We ran r²SCAN-D4//ωB97X-D3(BJ) on the gas-phase ion-pair formation e⁻ + AlCl3(NHMe2) → AlCl2(NHMe2)⁺ + Cl⁻ + e⁻ (remark: not checked against measurements) and found that its thermochemical threshold E_th(0 K) is 7.69 eV.
We ran r²SCAN-D4//ωB97X-D3(BJ) on the gas-phase ion-pair formation e⁻ + Pt(CO)2(NCMe) → Pt(CO)2⁻ + MeCN⁺ + e⁻ (NCMe: acetonitrile) (remark: not checked against measurements) and found that its thermochemical threshold E_th(0 K) is 11.03 eV.
When the gas-phase ion-pair formation e⁻ + SH(OiPr) → SH⁻ + OiPr⁺ (rearranged) + e⁻ is calculated with B2GP-PLYP-D3(BJ)//ωB97X-D3(BJ) (remark: not checked against measurements), the thermochemical threshold E_th(0 K) is 5.96 eV.
We ran B2GP-PLYP-D3(BJ)//ωB97X-D3(BJ) on the gas-phase ion-pair formation e⁻ + ZrO2 → ZrO⁺ + O⁻ + e⁻ (remark: not checked against measurements) and found that its thermochemical threshold E_th(0 K) is 11.91 eV.